According to r2SCAN meta-GGA, the SrS₂C₂N₂ (001) surface [C2/c] (N termination above C) has a surface energy of 0.2 J/m².

According to HSE06 hybrid DFT, Ni_Ga in TiGa₄O₈ [C2/m] (on the 4i (0.24, 0, 0.64) site) has a transition level above valence band (+1/0) of 1.14 eV, a transition level below conduction band (+1/0) of 3.12 eV, a transition level above valence band (0/-1) of 1.53 eV, a transition level below conduction band (0/-1) of 2.73 eV, a transition level above valence band (-1/-2) of 4.13 eV and a transition level below conduction band (-1/-2) of 0.14 eV.

At the r2SCAN meta-GGA level, neutral Vac_Y in ScY₇O₁₂ [C2/c] (4e (0, 0.22, 0.25), Y-rich environment) shows a unrelaxed formation energy of 15.61 eV and a change of net moment of 1 μB.

According to HSE06 hybrid DFT, the spinel Sc₂MnSe₄ (111) surface (a half-occupied layer of Sc termination above Mn, from the bulk band edges) has an ionization potential of 5.5 eV.

According to r2SCAN+rVV10 with HSE06 band edges, Ti_Al in Al₂Se₃ [Cc] (on the 4a site, fractional coordinates 0.03, 0.25, 0.5) has a unpaired electrons (charge +1) of 0.00, a unpaired electrons (charge 0) of 1 and a unpaired electrons (charge -1) of 2.

At the r2SCAN with HSE06 band edges level, sulvanite Cu3NbS4 [P-43m] shows a p type limit above valence band of -0.11 eV and a n type limit below conduction band of 0.65 eV.

According to r2SCAN with HSE06 band edges, U vacancy in PbUO4 [Pbcm] (in the growth that favours it most) has a formation energy with Fermi level at valence band top (charge +2) of 5.68 eV, a formation energy with Fermi level at valence band top (charge -1) of 7.20 eV, a formation energy with Fermi level at valence band top (charge -2) of 8.28 eV, a formation energy with Fermi level at valence band top (charge -3) of 9.64 eV, a formation energy with Fermi level at valence band top (charge -4) of 10.44 eV and a formation energy with Fermi level at valence band top (charge -6) of 13.85 eV.

According to r2SCAN with HSE06 band edges, Hᵢ in ZnAs₂ [P4₃2₁2] (at the allowed chemical potentials that minimize its formation energy) has a formation energy with Fermi level at valence band top (charge +1) of 0.79 eV, a formation energy with Fermi level at valence band top (charge 0) of 2.37 eV and a formation energy with Fermi level at valence band top (charge -1) of 2.98 eV.